Computed values

compound & functional & remark & energy difference ΔE with respect to the Ibam phase [meV atom⁻¹] \\
\hline
CdI2-type SiS2 & DFT-LDA & doubtful: it includes the strain energy of another functional's geometry & -18.30 \\